{"compound": "isomerization of the cyclic adsorbate cyclo[C(CHCH)CHCHCHCH]* to ring-opened CHCHCHCHCCHCH* on Rh(100)", "method": "harmonic transition-state theory on r²SCAN+rVV10//rev-vdW-DF2", "remark": "the same calculation in rev-vdW-DF2 missed its lab check on barriers", "lg(k_fwd/s⁻¹) at 200 °C": 2.4, "lg(k_fwd/s⁻¹) at 300 °C": 4.3, "lg(k_fwd/s⁻¹) at 400 °C": 5.6, "log₁₀ of the backward rate constant k_b (s⁻¹) at 300 °C": 7.0}
{"compound": "the reaction Zn(C2H5)2* → Zn(C2H5)* + C2H5* on Ir(111) precovered with 3.1 acac per nm²", "system": "1.61 nm² cell, acac: acetylacetonate", "method": "harmonic transition-state theory on RPBE//rev-vdW-DF2", "remark": "it may split as it lands; the layer has a lower arrangement that the search missed; the layer rearranges into a higher form than its reference, and a lower one may exist; the search may have missed a lower arrangement of the layer; getting through the layer probably has a higher barrier; may be too fast, as any rise to the separated fragments isn't counted; the reactant is unbound in this method, so this means little", "lg(k_fwd/s⁻¹) at 200 °C": -12.7, "lg(k_fwd/s⁻¹) at 300 °C": -8.6, "lg(k_fwd/s⁻¹) at 400 °C": -5.8}